First-principles data

| formula | space group | case | expt. | method | result |
|---|---|---|---|---|---|
| Cs2Zn2SbP | No. 187 | - | - | HSE06 hybrid DFT | calculated smallest valence-to-conduction band gap at the same k-point 0.423 eV; median ħω of optical transitions 4.007 eV |
| high-pressure clinoenstatite (MgSiO3) | - | +2% biaxial (100) strain at constant perpendicular cell length | unstrained MgSiO3 (enstatite, Pbca): band gap 8.8 eV (300 K, normal-incidence specular reflectance) | HSE06 hybrid DFT | calculated smallest valence-to-conduction band gap at the same k-point 6.417 eV; median ħω of optical transitions 14.49 eV |
| SrCaSnP2 | No. 36 | using the SrCaZnP2 cell parameters | - | HSE06 hybrid DFT | calculated smallest valence-to-conduction band gap at the same k-point 0.657 eV |
| Zn5HgTe6 | No. 1 | - | - | HSE06 hybrid DFT | calculated smallest valence-to-conduction band gap at the same k-point 0.967 eV; median ħω of optical transitions 3.909 eV |